Calculated properties

hexagonal barium chromium sulfide BaCrS3 (P6_3/mmc), (10-10) face, 5.7 Å film | PBEsol | mean NN distance 2.478 angstrom | slab thickness d between the centres of the outermost atoms 3.702 angstrom | minimum atomic pair distance r_min 2.303 angstrom
trigonal SnHf4S7Se3 (P3m1), neutral Hf monovacancy (V_Hf) (site 3 of 4), 45-atom cell | r²SCAN+D3(BJ) | average outward displacement of the defect's nearest neighbors -0.216 angstrom | largest displacement magnitude among host-lattice atoms 0.899 angstrom
tetragonal Sr-Ca-Au compound Sr2CaAu2 (P4/mbm), neutral Au monovacancy (V_Au), 40-atom cell, from the pure elements | PBEsol | defect formation energy 1.60 eV
tetragonal Hf-Rh-Cu compound Hf3RhCu2 (P4/mmm), (110) face, 9.2 Å film | r2SCAN | DOS within ~0.2 eV of EF 0.876 states/eV per atom